First-principles data

## reaction Sc(MeCp)3(g) + SiH2Cl2(g) → ScSi(s) + 3 cyclo[C(CH2)CHCHCHCH](g) + 3/2 H2(g) + 2 HCl(g)
ωB97M(2) with measured sublimation enthalpies and rev-vdW-DF2's formation energy of the solid results
remark: the same calculation in ωB97M-V missed its lab check
heat of reaction at 298 K (ΔH): 7.00 eV

## c-silicon, Te_Si–Se_Si pair, spin magnetic moments of 1 and 0 μB in charge states +1 and 0, respectively
HSE06 + one-dimensional multiphonon theory results
remark: depends on the cell's size; from an extrapolated curve; other routes probably dominate; such values missed their lab check badly, and real capture can be far faster
direct nonradiative multiphonon electron capture cross section at T = 300 K, initial charge state +1: 4.3e-15 cm²
direct nonradiative multiphonon electron capture cross section at T = 150 K, initial charge state +1: 2.1e-15 cm²
direct nonradiative multiphonon electron capture cross section at T = 450 K, initial charge state +1: 6.9e-15 cm²
Cn (300 K, direct multiphonon capture, defect charge q = +1 before capture): 9e-08 cm³/s
apparent activation energy for thermally activated electron capture, from σn(T) near 300 K, capture at charge +1: 0.03 eV